Calculated properties

With scalar-relativistic LDA, we obtain for an isolated pair of neutral Mg and Cs atoms (lowest electronic state found, head-on collision, by centre-of-mass energy) (remark: not checked against measurements) a minimum interatomic separation R_min in a collision at 1000 eV of 0.539 angstrom and a minimum interatomic separation R_min in a collision at 3000 eV of 0.3608 angstrom.
Calculations on the F + Ir system (two neutral atoms in free space) (lowest state found, head-on (180° c.m. scattering), c.m. energies) with scalar-relativistic MP2 (remark: not checked against measurements; lacks spin-orbit coupling, which matters here) yield a minimum interatomic separation R_min in a collision at 1 eV of 1.419 angstrom, a minimum interatomic separation R_min in a collision at 3 eV of 1.372 angstrom, a minimum interatomic separation R_min in a collision at 10 eV of 1.269 angstrom, a minimum interatomic separation R_min in a collision at 30 eV of 1.118 angstrom, a minimum interatomic separation R_min in a collision at 100 eV of 0.905 angstrom and a minimum interatomic separation R_min in a collision at 300 eV of 0.702 angstrom.
Calculations on the He + Se system (two neutral atoms in free space) (lowest state found, head-on (180° c.m. scattering), c.m. energies) with scalar-relativistic LDA (remark: not checked against measurements) yield a minimum interatomic separation R_min in a collision at 1000 eV of 0.2336 angstrom and a minimum interatomic separation R_min in a collision at 3000 eV of 0.1336 angstrom.
Calculations on the Ca + Ni system (two neutral atoms in free space) (lowest state found, head-on (180° c.m. scattering), c.m. energies) with scalar-relativistic ωB97M-V (remark: not checked against measurements) yield a minimum interatomic separation R_min in a collision at 1000 eV of 0.508 angstrom and a minimum interatomic separation R_min in a collision at 3000 eV of 0.3396 angstrom.